DFT results

We ran r2SCAN+rVV10 on the reaction O-H* + HfCp2Me2 → O-Hf(C5H5)2Me* + CH4 (HfCp2Me2 = bis(cyclopentadienyl)dimethylhafnium) on Cu2O(100) surface bearing 5.6 bridging OH groups per nm², representing the native oxide of copper (slab cell with a surface area of 1.43 nm²) and found that its newly formed Hf-O bond length in the product is 1.97 Å. When the reaction O-H* + Hf(MeCp)2Me(OMe) → O-Hf(MeCp)Me(OMe)* + MeCpH (first ligand exchange) on hydroxylated (101) surface of α-cristobalite SiO2, 4.9 OH nm⁻², all single silanols (lateral cell area of 1.63 nm²) is calculated with r2SCAN+rVV10, the new Hf-O bond length in the product is 1.96 Å. We ran r2SCAN+rVV10 on the reaction HfCl4 → HfCl3* + Cl* (dissociative adsorption) on adsorbate-free amorphous HfO2 (lateral cell size 1.19 nm²) (remark: one patch of a glass that a learned potential made) and found that its newly formed Hf–O bond distance in the final state is 2.12 Å and its newly formed Cl–Hf bond distance in the final state is 2.57 Å. We ran r2SCAN+rVV10 on the reaction O-H* + HfCl4 → O-HfCl3* + HCl (first ligand exchange) on hydroxylated monoclinic ZrO2(-111), with 2.3 terminal OH, 2.3 bridging OH and 2.3 H2O per nm² (1.33 nm² cell) and found that its newly formed Hf–O bond distance in the final state is 2.06 Å. When the reaction O-H* + Hf(NEtMe)4 → O-Hf(NEtMe)3* + HNEtMe (first ligand exchange) on hydroxylated wurtzite ZnO(10-10), with 3.0 terminal OH, 3.0 bridging OH and 3.0 H2O per nm² (lateral cell area of 1.34 nm²) is calculated with r2SCAN+rVV10, the new Hf-O bond length in the product is 2.26 Å. When the reaction O-Hf(NEtMe)3* + H2O → O-Hf(NEtMe)2(OH)* + HNEtMe (co-reactant's ligand exchange; following O-H* + Hf(NEtMe)4 → O-Hf(NEtMe)3* + HNEtMe; the grafted Hf is bonded to one O and two OH of the surface) on α-phase Al2O3(0001) surface after hydroxylation, with an areal density of bridging OH of 15.3 nm⁻² (lateral cell area of 1.37 nm²) is calculated with r2SCAN+rVV10, the new Hf-O bond length in the product is 2.01 Å and the new H-O bond length in the product is 0.98 Å. When the reaction O-H* + Hf(OiPr)4 → O-Hf(OiPr)3* + iPrOH (Hf(OiPr)4 = tetraisopropoxohafnium) on amorphous MoO3 with an OH density of 4.1 nm⁻², as a model of native Mo oxide (slab cell with a surface area of 1.46 nm²) is calculated with r2SCAN+rVV10 (remark: one patch of a glass that a learned potential made), the newly formed Hf-O bond length in the product is 2.04 Å.